First-principles data

Within PBEsol, PtIr₂ (No. 164) is found to have a computed band gap of 0.0 eV.
IrAsS (Pmn21) was studied in HSE06, where its computed band gap equals 1.7 eV.
Within r2SCAN+rVV10, AgSeO₃ (No. 12) is found to have a computed band gap of 0.0 eV.
Within r2SCAN, Ga₈P₃Sb₅ (No. 156) is found to have a computed band gap of 0.0 eV.
HgCl₂ (No. 62) was studied in HSE06+D3, where its computed band gap equals 4.3 eV. In experiments on it, the band gap is 4.4 eV.
NbLa₄As₂Te (No. 10) (in the La₄SbAs₂Te lattice) was studied in HSE12, where its computed band gap equals 0.0 eV.
Cu₂InCd₃Mg₂ (No. 21) (in the Mg₂Cd₃AgCu₂ lattice) was studied in MS-B86bl, where its computed band gap equals 0.0 eV.
Bi₂ZrTi₃P₂ (No. 187) (P3m1 configuration, 23% heteroatomic pairs) was studied in PBEsol, where its computed band gap equals 0.0 eV.
Within HSE06, AlCrAc₂O₆ (No. 123) (remark: not the ground state) is found to have a computed band gap of 3.7 eV.
Within mBEEF, MnAg2 (C2/m) is found to have a computed band gap of 0.0 eV.
SnAgU (No. 194) was studied in WC, where its computed band gap equals 0.0 eV.
Within PBEsol, CaH₂ (No. 129) is found to have a computed band gap of 2.7 eV.
Rh₂YMgGe₂ (No. 164) was studied in PBEsol+DMFT, where its computed band gap equals 0.0 eV.
Within vdW-DF2, MnB (No. 63) ((010) in-plane biaxial strain of +0.8%) is found to have a computed band gap of 0.0 eV. In experiments on unstrained MnB (Pnma), the band gap is 0 eV (a metal, no gap).
Within vdW-DF-cx, B5AlP5As (P3m1) (+3% uniaxial strain along [11-20]) is found to have a computed band gap of 0.0 eV.
Within optPBE-vdW, PdIr₄V₅ (No. 123) (in the Nb₅Ir₄Pd lattice) is found to have a computed band gap of 0.0 eV.